Simulation summary

Crystal  Space group  Case  Functional  Remark  Result
Ba₂Ga₂O₇Si  P2₁  -  DFT-r2SCAN  -  elastic constant (C44) 52.1 GPa; elastic constant (C55) 38.9 GPa; elastic constant (C66) 39.7 GPa; elastic constant (C15) 0.0 GPa; elastic constant (C25) -2.7 GPa; elastic constant (C35) 1.7 GPa
HfV2Ga4  I4/mmm  -  DFT-r2SCAN  -  rms displacement along one axis at 0 K (Hf) 0.031 Å; rms displacement along one axis at 0 K (V) 0.039 Å; rms displacement along one axis at 0 K (Ga) 0.040 Å
IrO₄Sr  C2/c  -  DFT-r2SCAN  -  percent change of axes for 1 percent of volume (a) 0.46; percent change of axes for 1 percent of volume (b) 0.03; percent change of axes for 1 percent of volume (c) 0.49
CuS₂Y  P2₁2₁2₁  electron carriers  r2SCAN + SOC  -  Seebeck coefficient at 300 K (doping 1e+18 per cm³) -436 μV/K; Seebeck coefficient at 300 K (doping 1e+19 per cm³) -244 μV/K; Seebeck coefficient at 300 K (doping 1e+20 per cm³) -92 μV/K; Seebeck coefficient at 300 K (doping 1e+21 per cm³) -53 μV/K
Ag₂GeIn₂O₆  C2/m  at 300 K  DFT-r2SCAN  -  cubic forces at classical thermal displacements percent of harmonic 16; four phonon percent of heat carrying phonons scattering 16; tunnelling percent of conductivity 3
cubic perovskite NbO₃Sr  -  -  DFT-r2SCAN  has imaginary modes; without LO-TO splitting  top optical phonon 607 cm⁻¹
SrTi(PO4)2  C2/c  holes  HSE06 + SOC  -  Seebeck coefficient at 900 K (doping 1e+18 per cm³) 842 μV/K; Seebeck coefficient at 900 K (doping 1e+19 per cm³) 643 μV/K; Seebeck coefficient at 900 K (doping 1e+20 per cm³) 445 μV/K; Seebeck coefficient at 900 K (doping 1e+21 per cm³) 246 μV/K
CdMg₂O₄Zn  I4̄2m  -  DFT-r2SCAN  -  highest phonon frequency 631 cm-1; highest longitudinal phonon frequency at gamma 631 cm-1; mean phonon frequency 345 cm-1; Debye temperature of the mean phonon frequency 662 K; widest phonon gap 26 cm-1; zero point energy 64.1 meV/atom
Cu₄LaNi  P6̄m2  -  DFT-r2SCAN  -  plasma energy (a) 3.2 eV; plasma energy (c) 5.3 eV
AsBaO₆Ta  P312  -  DFT-r2SCAN  -  largest longitudinal e 0.16 C/m²; largest longitudinal d 2.5 pC/N; largest shear d 7.3 pC/N; size of hydrostatic d 0.0 pC/N; largest longitudinal g 18.9 mV m/N; largest thickness coupling k2 0.1 %
Al₂GeN₄Zn  I4̄2m  at 300 K  DFT-r2SCAN  -  lattice thermal conductivity (a) 82 W/(m K); lattice thermal conductivity (b) 82 W/(m K); lattice thermal conductivity (c) 74 W/(m K)
BeHg₃Te₄  I4̄2m  electron carriers  HSE06 + SOC  -  Seebeck coefficient at 600 K (doping 1e+18 per cm³) -239 μV/K; Seebeck coefficient at 600 K (doping 1e+19 per cm³) -95 μV/K
ZnSnAsP  Cc  holes  HSE06 + SOC  -  highest power factor over relaxation time (with a coefficient of at least 100 microvolt per K, 300 K) 7.5 ×10¹⁰ W/(m K² s); highest power factor over relaxation time (with a coefficient of at least 100 microvolt per K, 600 K) 32 ×10¹⁰ W/(m K² s)
Bi₂O₅Sr₂  Pnma  at 300 K  DFT-r2SCAN  -  lattice thermal conductivity (a) 1.8 W/(m K); lattice thermal conductivity (b) 3.3 W/(m K); lattice thermal conductivity (c) 3.8 W/(m K)
Au₂BaS₄Si  I222  positive charge carriers (holes)  r2SCAN + SOC  -  Seebeck coefficient at 900 K (doping 1e+18 per cm³) 562 μV/K; Seebeck coefficient at 900 K (doping 1e+19 per cm³) 366 μV/K; Seebeck coefficient at 900 K (doping 1e+20 per cm³) 179 μV/K; Seebeck coefficient at 900 K (doping 1e+21 per cm³) 51 μV/K
BaLi₂MgO₈P₂  P3̄  electron carriers  HSE06 + SOC  -  Seebeck coefficient at 300 K (doping 1e+18 per cm³) -400 μV/K; Seebeck coefficient at 300 K (doping 1e+19 per cm³) -210 μV/K; Seebeck coefficient at 300 K (doping 1e+20 per cm³) -76 μV/K; Seebeck coefficient at 300 K (doping 1e+21 per cm³) -60 μV/K
B₄H₂₀K₂MgN₄  I4₁/a  positive charge carriers (holes)  HSE06 + SOC  The holes are so heavy that they may hop rather than move in bands, which the calculation assumes  Seebeck coefficient at 300 K (doping 1e+18 per cm³) 748 μV/K; Seebeck coefficient at 300 K (doping 1e+19 per cm³) 549 μV/K; Seebeck coefficient at 300 K (doping 1e+20 per cm³) 350 μV/K; Seebeck coefficient at 300 K (doping 1e+21 per cm³) 149 μV/K
Ag₂BaF₂S₂Sr  P4mm  -  DFT-r2SCAN  -  rms displacement at 298 K (Ag, c) 0.144 Å; rms displacement at 298 K (Ag, perpendicular to c) 0.158 Å; rms displacement at 298 K (Ba, c) 0.099 Å; rms displacement at 298 K (Ba, perpendicular to c) 0.089 Å; rms displacement at 298 K (Sr, c) 0.099 Å; rms displacement at 298 K (Sr, perpendicular to c) 0.098 Å
Ag₂Al₂STe₃  C2  -  r2SCAN and r2SCAN+rVV10  signs depend on the cell's orientation  Pockels coefficient (r43) -2.42 pm/V; Pockels coefficient (r63) -2.20 pm/V; Pockels coefficient (r12) 2.02 pm/V; Pockels coefficient (r32) -1.99 pm/V; Pockels coefficient (r52) -1.89 pm/V; Pockels coefficient (r41) -1.77 pm/V
AlCa₂GeP  P2₁/m  at 300 K  DFT-r2SCAN  -  lattice thermal conductivity 2.1 W/(m K); isotopically pure lattice thermal conductivity 2.2 W/(m K); lattice thermal conductivity in 100 nm grains 1.6 W/(m K); lattice thermal diffusivity 1.3 mm²/s; isochoric heat capacity 1.60 MJ/(m³ K); heat capacity weighted anharmonic linewidth percent of frequency 3.2
Ba₃O₉Sb₂Sr  P1̄  -  DFT-r2SCAN  -  highest phonon frequency 747 cm-1; mean phonon frequency 294 cm-1; Debye temperature of the mean phonon frequency 564 K; widest phonon gap 53 cm-1; zero point energy 54.7 meV/atom; isochoric specific heat at 298 K 0.344 J/(g K)
NaZnSiO3(OH)  P212121  at 300 K  DFT-r2SCAN  -  frequency below which heat is carried in 100 nm grains (50%) 62 cm-1; frequency below which heat is carried in 100 nm grains (90%) 131 cm-1
H₄K₂Zn  Pnma  -  DFT-r2SCAN  -  mean phonon frequency (K) 106 cm-1; mean phonon frequency (Zn) 129 cm-1; mean phonon frequency (H) 883 cm-1
INTh  P4/nmm  -  r2SCAN+rVV10  -  rms displacement along one axis at 0 K (Th) 0.028 Å; rms displacement along one axis at 0 K (N) 0.054 Å; rms displacement along one axis at 0 K (I) 0.043 Å
CuSnIrS4  Imma  electrons  r2SCAN + SOC  The undoped crystal's own electrons and holes change the coefficient by 10 μV/K or more up to 10¹⁸ per cm³ at 900 K, and the second set's often at heavier doping and lower temperature too. Those values hang on the gap, and on giving electrons and holes the same relaxation time. r2SCAN usually makes a gap too narrow. HSE06 gives these bands a gap of 1.54 eV  highest power factor over relaxation time (300 K) 10 ×10¹⁰ W/(m K² s); highest power factor over relaxation time (600 K) 32 ×10¹⁰ W/(m K² s); highest power factor over relaxation time (900 K) 53 ×10¹⁰ W/(m K² s)
Cu₆S₈SnW  F4̄3m  electron carriers  HSE06 + SOC  -  Seebeck coefficient at 600 K (doping 1e+18 per cm³) -432 μV/K; Seebeck coefficient at 600 K (doping 1e+19 per cm³) -246 μV/K; Seebeck coefficient at 600 K (doping 1e+20 per cm³) -125 μV/K; Seebeck coefficient at 600 K (doping 1e+21 per cm³) -83 μV/K
Cu₂O₃Sr  Cmmm  at 600 K  DFT-r2SCAN  -  median free path (heat carriers) 7.8 nm; median speed (heat carriers) 3.2 km/s; median lifetime (heat carriers) 2.6 ps
Ba₄HfO₆  R3̄c  at 300 K  DFT-r2SCAN  -  frequency below which heat is carried in 100 nm grains (50%) 59 cm-1; frequency below which heat is carried in 100 nm grains (90%) 222 cm-1
La₂O₂Te  I4/mmm  positive charge carriers (holes)  HSE06 + SOC  -  Seebeck coefficient at 900 K (doping 1e+18 per cm³) 745 μV/K; Seebeck coefficient at 900 K (doping 1e+19 per cm³) 547 μV/K; Seebeck coefficient at 900 K (doping 1e+20 per cm³) 353 μV/K; Seebeck coefficient at 900 K (doping 1e+21 per cm³) 170 μV/K
C₃NTi₄  Pm3̄m  at 300 K  DFT-r2SCAN  -  median free path (heat carriers) 74 nm; median speed (heat carriers) 5.4 km/s; median lifetime (heat carriers) 13 ps
TaW₇  Im3̄m  4f7/2 core orbital of tantalum  DFT-HSE06  -  binding energy from the Fermi level 22.03 eV
O₁₅Rb₂Si₆Ti  Cc  -  DFT-r2SCAN  signs depend on the cell's orientation  Pockels coefficient (r42) 0.22 pm/V; Pockels coefficient (r33) 0.19 pm/V; Pockels coefficient (r13) 0.16 pm/V; Pockels coefficient (r53) -0.05 pm/V